Q: What does rev-vdW-DF2 give for an ordered monolayer of the sulfonic acid C4H10O3S (R-SO3H → RSO3* + ½ H2, R = butyl) on bare Rh(111) (3.22 molecules per nm², 1 per cell) (remark: this kind of calculation missed its lab check; such tilts were far too large)?
A: The inclination of the molecular tails to the surface normal is 76 °.

Q: What does rev-vdW-DF2 give for an ordered monolayer of the carboxylic acid C7H5F9O2 (R-COOH → RCOO* + ½ H2, R = 1H,1H,2H,2H-perfluorohexyl) on bare Pt(111) (2.5 molecules per nm², 1 per cell) (remark: this kind of calculation missed its lab check; such tilts were far too large)?
A: The inclination of the molecular tails to the surface normal is 64 °.